amorphous In-Ga-Zn oxide (In:Ga:Zn = 2:1:1), O atom (bonded to 3 In and 1 Zn; 3.00 Å from the defect) at interstitial H (charge +1; as a hydroxyl; nearest metals Ga at 2.5 Å, In at 2.6 Å, In at 2.6 Å, Zn at 2.8 Å and In at 2.9 Å)
functional: LAK on r2SCAN geometries
remark: such values missed their lab check; a learned potential made the glass
quadrupole coupling C_Q of ¹⁷O: -2.24 MHz

BaRh3Pb6 (space group Cmcm, #63), r²SCAN meta-GGA geometry, axes labelled b, a, c from longest to shortest
functional: LAK
product ρλ of resistivity and mean free path (constant mean free path, along a): 26.7 ×10⁻¹⁶ Ω m²
product ρλ of resistivity and mean free path (constant mean free path, along b): 140 ×10⁻¹⁶ Ω m²
product ρλ of resistivity and mean free path (constant mean free path, along c): 14.1 ×10⁻¹⁶ Ω m²
product ρλ of resistivity and mean free path (constant mean free path, from the conductivity's mean over directions): 25.9 ×10⁻¹⁶ Ω m²

amorphous 2:3:1 indium-gallium-zinc oxide, In atom (bonded to 6 O; 2.52 Å from the defect) at an O vacancy (charge +2; the missing O was bonded to 2 In, 1 Ga and 1 Zn; nearest metals Ga at 1.7 Å, Zn at 2.1 Å, In at 2.4 Å, In at 2.5 Å and In at 3.5 Å)
functional: r²SCAN
remark: not checked against measurements; a learned potential made the glass; includes a lasting rearrangement of the glass; without the cell's charged background, about 0.2 eV higher per unit of positive charge; with the core hole its sign may differ
initial-state In 1s binding-energy shift (relative to its element's mean in the defect-free film): -0.01 eV
initial-state In 1s binding-energy shift (relative to the same atom without the defect): -0.17 eV

bare bixbyite In2O3(111), reaction InCl3(PEt3)* + PEt3(g) → InCl3(PEt3)2* at a top In atom (originally bonded to 5 O), 1.78 nm² cell
functional: r2SCAN+rVV10
remark: not checked against measurements; a state may be metastable
reaction energy of the ligand's uptake: -0.98 eV

amorphous 10:1:1 indium-gallium-zinc oxide, O atom (bonded to 3 In at 2.05 to 2.12 Å), quenched, defect-free, sample ID 1
functional: r²SCAN
remark: such values missed their lab check; a learned potential made the glass
quadrupole coupling C_Q of ¹⁷O: 4.32 MHz
field-gradient asymmetry η: 0.29

SiCl2F2_ad → SiCl2F_ad + F_ad on IrSi (011) (Si-terminated, axes b < a < c)
functional: r2SCAN+rVV10//rev-vdW-DF2
remark: the same calculation in rev-vdW-DF2 missed its lab check; further bonds break past the saddle
activation barrier from the adsorbed reactant: 0.77 eV
energy of the transition state relative to the gas-phase reactant: 0.31 eV

amorphous 5:1:6 indium-gallium-zinc oxide, In atom (neighbours O at 2.14, 2.14, 2.15, 2.18, 2.20 and 2.36 Å; nearest metal Zn at 2.99 Å; 4.17 Å from the defect) at an O vacancy holding two H (charge +1; as two H on metals; the missing O was bonded to 2 In and 1 Ga; nearest metals Ga at 1.7 Å, In at 2.1 Å, Zn at 3.1 Å, In at 3.3 Å and Zn at 3.3 Å)
functional: HSE06 on r2SCAN geometries
remark: a learned potential made the glass; the structure isn't a minimum in HSE06; this form is never the stable one in HSE06
net s spin on the atom (in its PAW sphere): -0.001 electrons
net p spin on the atom (in its PAW sphere): 0.001 electrons
net d spin on the atom (in its PAW sphere): 0.001 electrons

reaction Mo(N(CH3)2)4(NH3)* → Mo(HN(CH3)2)(N(CH3)2)3(NH2)* on Mo/N-terminated β-Mo2N(001)
functional: harmonic transition-state theory on r2SCAN+rVV10//rev-vdW-DF2
remark: the same calculation in rev-vdW-DF2 missed its lab check on barriers; may include the slab's own magnetism; only an estimate, as no saddle converged
log10 of the forward rate constant in s⁻¹ (200 °C): 8.2
log10 of the forward rate constant in s⁻¹ (300 °C): 8.8
log10 of the forward rate constant in s⁻¹ (400 °C): 9.3
log10 of the backward rate constant in s⁻¹ (300 °C): 0.1

amorphous 3:1:2 indium-gallium-zinc oxide, Zn atom (bonded to 4 O; 2.43 Å from the defect) at an O vacancy (charge 0; the missing O was bonded to 1 In, 1 Ga and 2 Zn; nearest metals Ga at 1.7 Å, In at 1.9 Å, Zn at 2.4 Å, Zn at 2.9 Å and Zn at 2.9 Å)
functional: r²SCAN
remark: not checked against measurements; a learned potential made the glass; includes a lasting rearrangement of the glass; with the core hole its sign may differ
initial-state Zn 1s binding-energy shift (relative to its element's mean in the defect-free film): 0.41 eV
initial-state Zn 1s binding-energy shift (relative to the same atom without the defect): 0.26 eV

IrAl (space group Pm-3m, #221), P interstitial migration, highest saddle point for 3D diffusion, P coordinated by 3 Al and 2 Ir, host Al displaced from lattice sites
functional: r²SCAN
remark: the real crystal is probably full of vacancies, unlike this ideal one
vibrational energy ħω of P in the fixed host (lower of two modes across the path): 68 meV
vibrational energy ħω of P in the fixed host (higher of two modes across the path): 69 meV

lone Cu adatom on the W-alloyed Mo(110) surface, with W in 25% of top-layer sites
functional: r2SCAN+rVV10
remark: the added element's arrangement is assumed
distance to the nearest Mo atom (at the easiest hop's saddle): 2.48 Å
height above the clean surface's outermost atom (at the easiest hop's saddle): 2.01 Å
Bader charge (at the easiest hop's saddle): -0.20 e
magnitude of its Hirshfeld spin moment (at the easiest hop's saddle): 0.00 μB

gaseous XeF3, name: xenon trifluoride
functional: B2GP-PLYP-D3(BJ)//ωB97X-D3(BJ)
remark: not checked against measurements
vertical ionization energy: 12.23 eV
adiabatic ionization energy: 10.76 eV
vertical electron affinity: 3.86 eV
adiabatic electron affinity: 4.36 eV
anion vertical detachment energy: 4.58 eV

single Ir atom on suspended single-layer 1H-MoS2 with one V_S in the top face, at the saddle point for penetration through the sheet
functional: r2SCAN+rVV10
height above the sheet's mid-plane: -0.65 Å
Bader charge of Ir: -0.17 e
Hirshfeld moment of Ir: 0.11 μB
net spin moment: 1 μB
shortest Ir-S distance: 2.20 Å
shortest Ir-Mo distance: 2.37 Å

gas-phase reaction Mo(NEtMe)6 + NH3 → Mo(NH2)(NEtMe)5 + HNEtMe
functional: ωB97M(2)//PBE0-D3(BJ)
remark: not checked against measurements; the barrier from the reactants' complex may be much higher
activation enthalpy at 298 K (one step, from separated reactants): 261.4 kJ/mol

wurtzite Al0.67Sc0.33N(0001) film sandwiched between two Pt(110) electrodes under short-circuit boundary conditions, 8 cation layers thick, ordered alloy with minority cations in zigzag chains, fcc Pt strained to match the film, abrupt interfaces, single domain
functional: LDA on r2SCAN+rVV10 geometries
remark: not checked against measurements; the electrode is strained by up to 6.5%
out-of-plane electric field in the film (negative if it opposes the polarization): -0.9 MV/cm

Me-amd* + H2O* → HMe-amd* + OH* on the Ru(0001) surface, HMe-amd: N,N'-dimethylacetamidine, Me-amd: N,N'-dimethylacetamidinate
functional: rev-vdW-DF2
remark: this method missed its lab check
activation barrier from the separately adsorbed reactants: 0.18 eV

amorphous HfO2 surface with an OH density of 6.7 nm⁻², inhibitor layer of benzaldehyde (bound by benzaldehyde → benzaldehyde*), 1.19 nm² supercell
functional: rev-vdW-DF2//r2SCAN+rVV10
remark: r2SCAN+rVV10 missed its lab check on layers' densities and losses; one more molecule would fit; one patch of a glass that a learned potential made; this layer may not form
reaction energy per added molecule (from 0 to 0.8 per nm²): -1.12 eV
reaction energy per added molecule (from 0.8 to 1.7 per nm²): -0.65 eV

Ti(NH)I3* → Ti(NH)I2* + I* on N/Ti-terminated TiN(100)
functional: harmonic transition-state theory on rev-vdW-DF2
remark: this method missed its lab check on barriers
log10 of the forward rate constant in s⁻¹ (200 °C): 7.8
log10 of the forward rate constant in s⁻¹ (300 °C): 8.7
log10 of the forward rate constant in s⁻¹ (400 °C): 9.3
log10 of the backward rate constant in s⁻¹ (300 °C, per site at unit coverages): 11.0

RuSi (space group Pm-3m, #221), Si-on-Ru antisite
functional: r²SCAN
relaxation volume (108-site supercell): 3.3 Å³
Bader charge of the antisite Si atom: -0.11 e

Al on Hf's site in a stack of amorphous HfO2 between TaN(001) electrodes with 4.8 more O per nm², 2.7 Å from the terminating plane of the electrode at interface 1, local bonding 1 N + 6 O, density per area 8.0×10¹³ cm⁻²
functional: HSE06
remark: one site in one model; includes a wider rearrangement of the stack; only its sign was checked against measurements
shift of the electron barrier (positive if the effective work function rises): 0.10 eV

gas-phase oxidative addition WCp2 + CH3OH → WH(CH3O)Cp2
functional: transition-state theory with Eckart tunneling on PW6B95-D3(BJ)//ωB97X-D3(BJ)
remark: the same calculation in ωB97M-V missed its lab check on rates; needs a change of spin, so may be far slower; may be far slower at low pressure; strong spin-orbit coupling is left out
log10 of the rate constant in cm³ molecule⁻¹ s⁻¹ (100 °C, singlet path, high-pressure limit): -17.0
log10 of the rate constant in cm³ molecule⁻¹ s⁻¹ (200 °C, singlet path, high-pressure limit): -16.7
log10 of the rate constant in cm³ molecule⁻¹ s⁻¹ (300 °C, singlet path, high-pressure limit): -16.4
log10 of the rate constant in cm³ molecule⁻¹ s⁻¹ (400 °C, singlet path, high-pressure limit): -16.2

amorphous Al2O3 surface at a coverage of 7.2 F atoms per nm², C atom (in C2H6In; bonded to 3 H and In; one of 2 alike) of reacted InMe3 (split into C2H6In (on F) and CH3 (on Al)), θ = 0.90 nm⁻²
functional: HSE06 ΔSCF on r2SCAN+rVV10 geometries
remark: its lab check passed, but had no case like this; one small patch, and a learned potential made the glass; the surface is metastable, as it has a lower form; other products may be lower
core-level C 1s binding energy (from the vacuum level of the adsorbate-free surface, calibrated to one measured line): 291.07 eV

the gas-phase reaction Si(NMe2)(OMe)3 → SiH(OMe)3 + MeN=CH2
functional: CCSD(T)//PBE0-D3(BJ)
remark: not checked against measurements
reaction enthalpy at 298 K: 164.5 kJ/mol

splitting of Si(OH)3-OH at its Si-O bond by HF with water as the solvent, microsolvated by 2 extra waters, 1 mol/L etchant, associative route
functional: B3LYP-D4/C-PCM
remark: this method missed its lab check
Gibbs energy rise at 25 °C (between the two points that set ωB97M-V's barrier): 72.2 kJ/mol

gas-phase reaction W(CO)5(NCMe) → W(CO)4(NCMe) + CO, NCMe: acetonitrile
functional: r2SCAN-D4//PBE0-D3(BJ)
remark: this method missed its lab check
bond dissociation enthalpy at 298 K: 188.3 kJ/mol

gaseous [ScEt3]2
functional: PBE0-D3(BJ)
shortest Sc-C distance (centre to ligand): 2.198 Å
longest Sc-C distance (centre to ligand): 2.366 Å
intrinsic atomic orbital charge on the central Sc: 1.29 e
Bader charge on the central Sc: 1.86 e
distance between the two central atoms: 3.063 Å

the gas-phase dissociative ionization e⁻ + SiHCl2Br → SiHCl2⁺ + Br + 2 e⁻
functional: B2GP-PLYP-D3(BJ)//ωB97X-D3(BJ)
remark: not checked against measurements
thermochemical threshold energy at 0 K: 11.68 eV

the reaction OH* → H* + O* on Ir(111) precovered with 5.8 O per nm², 1.03 nm² cell
functional: r2SCAN+rVV10//rev-vdW-DF2
remark: not checked against measurements
reaction energy (each species adsorbed separately): 0.08 eV

low-density amorphous InGaZnO4 (5.53 g/cm³), O atom (neighbours Zn at 2.00 Å (which has 4 O), Zn at 2.00 Å (4 O), Zn at 2.06 Å (4 O), Zn at 2.15 Å (4 O), Zn at 2.31 Å (4 O)), defect-free, melt-quenched sample 4, broadened by 1 eV, energy scale aligned to the experimental peak of ZnO
functional: LAK with a full core hole on r2SCAN geometries
remark: such values missed their lab check; a learned potential made the glass
onset of the O K-edge absorption (where the cross-section reaches 0.25 Mb): 532.14 eV
centroid of the O K-edge absorption (over 528 to 548 eV): 538.27 eV
peak energy of the O K-edge absorption (1st of 3 peaks): 534.0 eV
peak energy of the O K-edge absorption (2nd of 3 peaks): 536.3 eV
peak energy of the O K-edge absorption (3rd of 3 peaks): 538.5 eV

the gas-phase dissociative ionization e⁻ + dmp → (CH3)2NCH2CH2⁺ (rearranged) + CH2 + 2 e⁻, parent molecule: 3-dimethylaminopropyl radical
functional: CCSD(T)//ωB97X-D3(BJ)
remark: not checked against measurements
thermochemical threshold energy at 0 K: 8.86 eV

pristine cobalt (0001) substrate, surface Co atom (bonded to 9 Co, and to Si of the adsorbate; 0.1 Å below the adsorbate-free surface's top heavy atom) beside reacted Si2Cl6 (split into Cl3Si2 (on Co) and 3 × Cl (on Co)), θ = 1.19 nm⁻²
functional: r2SCAN+rVV10
remark: other products may be lower
shortest bond length Co-Co: 2.34 Å
longest bond length Co-Co: 2.51 Å
bond length Co-Si (to the adsorbate): 2.15 Å

Si(100)-(2×1) with one Cl on each dimer atom and adsorbed N2, adsorbed as the whole molecule, 0.85 per square nanometre
functional: HSE06-D3//r2SCAN+rVV10
remark: not checked against measurements
adsorption energy (negative if bound): -0.11 eV